First-principles data

compound, system, method, remark, result
gas-phase reaction GaF3(py) → GaF3 + pyridine, py: pyridine, a collision-limit estimate on ωB97M-V//PBE0-D3(BJ), not checked against measurements, log10 of the upper-bound first-order rate constant (s⁻¹) in the high-pressure limit at 200 °C -0.3; log10 of the upper-bound first-order rate constant (s⁻¹) in the high-pressure limit at 300 °C 2.9
monoclinic gallia, "(Be_Ga–V_O) defect complex, Ga site with 4 O neighbours at a mean 1.84 Å and O site with 3 Ga neighbours at a mean 1.91 Å, magnetic moment 1 μ_B at q = 0 and 0 μ_B at q = -1, metastable configuration at q = -1", HISS, "one charge is never the lowest (negative U); such barriers missed their lab check, and real ones can be far lower", classical electron capture barrier at charge 0 from the configuration coordinate diagram 0.11 eV